DFT results

formula & symmetry & case & functional & computed direct band gap [eV] \\
\hline
orthorhombic Sr$_{2}$SiO$_{4}$ (010) & #70 & 5.1 Å slab & vdW-DF-cx & 2.791 \\
monoclinic MgCd$_{3}$S$_{3}$Se & #8 & - & hybrid DFT (HSE06) & 2.211 \\
Cu2CrS4 & P-42m & sheet, 3 layers & mTASK & 0.749 \\
orthorhombic TlCO2H & Pnna, orthorhombic & - & hybrid DFT (HSE06) & 4.679 \\
orthorhombic NaH$_{3}$O$_{2}$ & #61 & - & HSE06+D3 & 6.277 \\
monoclinic Ga$_{4}$AlP$_{4}$Sb (010) & #8 & 3.9 Å slab & hybrid DFT (HSE06) & 2.591 \\
orthorhombic RbPS$_{3}$ (110) & #71 & 21.4 Å slab & hybrid DFT (HSE06) & 3.013 \\
BaAgSbSe3 & P21/m & (010) surface, 6.3 Å film & DFT (PBEsol) & 0.791 \\